Computed values

WMoS2Te2 (P-6m2) was studied in PBE+D3(BJ), where its heat of formation equals -0.55 eV per atom.
GeSi4C7 (P-6) was studied in PBE+D3 (remark: doubtful: it includes the strain energy of another functional's geometry), where its heat of formation equals 0.42 eV per atom.
Within PBEsol, S2Zr (Fm-3m) is found to have a heat of formation of -1.34 eV per atom. As measured, S2Zr (P-3m1) has a formation enthalpy of -135.3 kcal/mol (298 K).
As2GaIn4Sb3 (Imm2) was studied in PET-MAD-S 1.6 (machine-learned potential), where its heat of formation equals -0.28 eV per atom.
Within LDA, Hf5NbN6 (C2/m) (remark: doubtful: it includes the strain energy of another functional's geometry) is found to have a heat of formation of -2.28 eV per atom.
As4In5P (I-4m2) was studied in PBE, where its heat of formation equals -0.23 eV per atom.
Within PBEsol, Ag3Co2CuSn2 (P-4m2) is found to have a heat of formation of 0.16 eV per atom.
Within PET-OMat-S (machine-learned potential), GeS3Sn2 (P-3m1) is found to have a heat of formation of -0.34 eV per atom.
rutile GeO2 (P42/mnm) (started as rutile) was studied in MACE-MPA-0 (machine-learned potential) (remark: doubtful: it includes the strain energy of another functional's geometry), where its heat of formation equals -1.78 eV per atom. In the lab, it shows a formation enthalpy of -580.2 kJ/mol (crII, 298.15 K).
NbFeN2 (P-4m2) was studied in PBE (remark: doubtful), where its heat of formation equals -0.43 eV per atom.
Within PW91, FNbP (Cmmm) is found to have a heat of formation of -1.22 eV per atom.
Within PET-MAD-S 1.6 (machine-learned potential), In2PSb (P3m1) is found to have a heat of formation of -0.24 eV per atom.
Within PET-OMat-S (machine-learned potential), AlB2InN4 (P3m1) (remark: doubtful: it includes the strain energy of another functional's geometry) is found to have a heat of formation of -0.12 eV per atom.
Ge3NiPd3Pt2 (Pm) was studied in AM05 (remark: doubtful: it includes the strain energy of another functional's geometry), where its heat of formation equals -0.47 eV per atom.
Ba3Ca (Pm-3m) was studied in PBE, where its heat of formation equals 0.04 eV per atom.
Within PBEsol, LaLiP2Pb (Pmmm) (remark: doubtful: it includes the strain energy of another functional's geometry) is found to have a heat of formation of -0.75 eV per atom.
Within rVV10, AsBrRe (P-6m2) is found to have a heat of formation of 0.34 eV per atom.
BaO6PbSrZr (F-43m) was studied in MACE-MPA-0 (machine-learned potential), where its heat of formation equals -2.59 eV per atom.
CuSn4 (Ccce) was studied in PBE (remark: doubtful: it includes the strain energy of another functional's geometry), where its heat of formation equals 0.04 eV per atom.
Within SevenNet-0 (machine-learned potential), O6PbSrTi2 (Fm-3m) is found to have a heat of formation of -2.75 eV per atom.
I2MoP2W (P-6m2) was studied in PET-OMat-S (machine-learned potential) (remark: doubtful: it includes the strain energy of another functional's geometry), where its heat of formation equals 0.35 eV per atom.
GeMg2O6Zr (R3) was studied in LDA (remark: doubtful: it includes the strain energy of another functional's geometry), where its heat of formation equals -2.93 eV per atom.
Within MACE-MPA-0 (machine-learned potential), HfN2Nb (P-6m2) is found to have a heat of formation of -1.45 eV per atom.
Within revPBE, GeHfSiZr (Pm) (remark: doubtful: it includes the strain energy of another functional's geometry) is found to have a heat of formation of -0.75 eV per atom.
SiTiW (P3m1) was studied in r2SCAN, where its heat of formation equals 0.07 eV per atom.
Hg2SSeTe4Zn4 (C2) was studied in LDA (remark: doubtful: it includes the strain energy of another functional's geometry), where its heat of formation equals -0.35 eV per atom.
Within PBE, Cu9FeP4Sr (C2/m) is found to have a heat of formation of -0.25 eV per atom.
Within PBEsol, BIn4P3Sb2 (R3m) is found to have a heat of formation of 0.22 eV per atom.
Within PET-MAD-S 1.6 (machine-learned potential), C4Ge3Si7 (R3m) is found to have a heat of formation of 0.28 eV per atom.
IrNi3GeSi3 (Pm) was studied in r2SCAN (remark: doubtful: it includes the strain energy of another functional's geometry), where its heat of formation equals -0.48 eV per atom.
Within rev-vdW-DF2, S7SeSn2Ti2 (P3m1) is found to have a heat of formation of -0.92 eV per atom.
Within PBE+U, CaNb2O11V2 (R-3m) is found to have a heat of formation of -2.83 eV per atom.